{"formula": "La2YPdPt2Sn3", "sg": "Amm2", "xc": "r2SCAN", "elastic constant (C44) [GPa]": 46.8, "elastic constant (C55) [GPa]": 43.6, "elastic constant (C66) [GPa]": 57.8}
{"formula": "LuTaO4", "sg": "I4_1/a, no. 88", "xc": "GW (G0W0 from r2SCAN)", "calculated band gap [eV]": 6.7}
{"formula": "NaCu3MnS4", "sg": "P-43m, no. 215", "xc": "r2SCAN", "site moments (Cu) [μB]": -0.09, "site moments (Mn) [μB]": 3.08, "site moments (S) [μB]": -0.04}
{"formula": "Y4Mg3Bi", "sg": "R-3m, no. 166", "xc": "r2SCAN", "nearest neighbours (Y–Mg) [Å]": 3.14, "nearest neighbours (Y–Bi) [Å]": 3.29}
{"formula": "Li2Cd3(SeO3)4", "sg": "P-1, no. 2", "xc": "r2SCAN shifted to the HSE06 gap", "refractive index at long wavelengths": 1.82, "electronic permittivity": 3.30, "refractive index at 589 nm": 1.85, "birefringence at long wavelengths": 0.060, "birefringence at 589 nm": 0.064, "Abbe number": 36}
{"formula": "Ti3Pd4Sb4", "sg": "Pm, no. 6", "xc": "r2SCAN", "plasma frequency [eV]": 1.29, "rms Fermi velocity [×10⁵ m/s]": 2.10, "resistivity times mean free path [×10⁻¹⁶ Ω m²]": 64.0, "lowest plasma frequency [eV]": 1.11, "highest plasma frequency [eV]": 1.46, "resistivity times mean free path along best axis [×10⁻¹⁶ Ω m²]": 55.4}
{"formula": "Ge(SO4)2", "sg": "C2/m, no. 12", "xc": "r2SCAN+rVV10", "hole mass (at 2° from the normal to the ab plane) [m_e]": 4.5, "hole mass (at 2° from a) [m_e]": 8.2, "hole mass (along b) [m_e]": 15}
{"formula": "Mg2Ir3PtSi4", "sg": "P-4m2, no. 115", "xc": "r2SCAN", "nearest neighbours (Ir–Si) [Å]": 2.35, "nearest neighbours (Pt–Si) [Å]": 2.41, "nearest neighbours (Mg–Ir) [Å]": 2.99}
{"formula": "Ca3As2F", "sg": "C2/c", "xc": "r2SCAN", "nearest neighbours (Ca–F) [Å]": 2.24, "nearest neighbours (As–As) [Å]": 2.57, "nearest neighbours (Ca–As) [Å]": 2.91}
{"formula": "C24H34Cl2N4NiO4P2S4", "sg": "P-1", "xc": "r2SCAN+rVV10", "electron density of states mass [m_e]": 17, "effective density of conduction states at 300 K [per cm³]": 1.7e+21, "distance to the next conduction band [eV]": 1.10, "hole density of states mass [m_e]": 16, "effective density of valence states at 300 K [per cm³]": 1.6e+21, "distance to the next valence band [eV]": 0.06}
{"formula": "K2Pu3O6", "sg": "C2/m, no. 12", "xc": "r2SCAN+U", "net spin moment (with spin-orbit coupling) [μB per formula unit]": 13.57}
{"formula": "Rb2BeTiSe4", "sg": "Fddd, no. 70", "xc": "r2SCAN + SOC", "valence spin splitting [meV]": 0.00, "valence spin splitting coefficient α [eV Å]": 0.00, "conduction spin splitting [meV]": 0.00, "conduction spin splitting coefficient α [eV Å]": 0.00}
{"formula": "Ag2ScAlTe4", "sg": "I-4", "xc": "r2SCAN+rVV10", "hole mass (in the ab plane) [m_e]": 2.9, "hole mass (along c) [m_e]": 3.8}
{"formula": "CuPt-ordered InGaSb2", "sg": "R3m", "xc": "r2SCAN+rVV10", "interband ε2 (3 eV)": 13, "interband ε2 (5 eV)": 10}
{"formula": "Rb2SrGeCl6", "sg": "P21/c", "xc": "r2SCAN+rVV10 shifted to the HSE06 gap", "refractive index at long wavelengths": 1.78, "electronic permittivity": 3.15, "refractive index at 589 nm": 1.82, "birefringence at long wavelengths": 0.007, "birefringence at 589 nm": 0.007, "Abbe number": 25}
{"formula": "joegoldsteinite (MnCr2S4)", "xc": "HSE06", "calculated least direct gap [eV]": 2.58}
{"formula": "BiMgTaO5", "sg": "P2_1/c, no. 14", "xc": "r2SCAN", "distance to the next valence band [eV]": 0.00}
{"formula": "Li3Pm2TmSe6", "sg": "C2/m, no. 12", "xc": "HSE06", "remark": "4f levels left out", "calculated least direct gap [eV]": 2.80}
{"formula": "Sc2RhIr", "sg": "P4/mmm", "xc": "r2SCAN", "mean interband ε2 from 800 to 2500 nm": 54}
{"formula": "GaTi2V2S8", "sg": "Imm2, no. 44", "xc": "r2SCAN", "nearest neighbours (Ga–S) [Å]": 2.30, "nearest neighbours (Ti–S) [Å]": 2.31, "nearest neighbours (V–S) [Å]": 2.36}
{"formula": "Co3O5F", "sg": "P2/m, no. 10", "xc": "r2SCAN+U", "states at the Fermi level per eV per atom of its element (Co 3d)": 0.27, "states at the Fermi level per eV per atom of its element (O 2p)": 0.29, "states at the Fermi level per eV per atom of its element (F 2p)": 0.014}
{"formula": "C10H14FN5O5", "sg": "P2_1, no. 4", "xc": "r2SCAN+rVV10", "electrons per atom (filled shells, C 2p)": 2.3, "band centre from the valence band top (filled shells, C 2p) [eV]": -6.24, "electrons per atom (filled shells, H 1s)": 0.6, "band centre from the valence band top (filled shells, H 1s) [eV]": -6.68, "electrons per atom (filled shells, O 2p)": 4.7, "band centre from the valence band top (filled shells, O 2p) [eV]": -4.21}
{"formula": "Ba3Bi2O6", "sg": "I4/mmm, no. 139", "xc": "r2SCAN shifted to the HSE06 gap + SOC", "calculated onset above band gap [eV]": 0.29, "onset of direct absorption at 10 per μm [eV]": 2.58, "direct absorption at 589 nm [per μm]": 4.7, "efficiency of an ideal solar cell 0.5 μm thick by direct absorption [%]": 23.8}
{"formula": "CaLa2F8", "sg": "C2/m, no. 12", "xc": "HSE06", "calculated least direct gap [eV]": 9.70, "calculated band gap with spin-orbit coupling [eV]": 9.66}